Simulation summary

Compound, System, Theory, Bader charge on Hf [e], Total ligand charge from Bader analysis [e], Hf atom outward displacement [Å], Shortest Hf–surface bond length [Å], Residual coordination number of the Hf atom to the surface
(100) HfF4 with one additional HfF4 unit, "added Hf atom (originally bonded to 6 F) carrying 2 Me2amd (the surface has 2 F fewer; Me2amd = N,N'-dimethylacetamidinate), 1.52 nm² cell", r2SCAN+rVV10, 2.73, -1.01, 0.35, 2.09, 3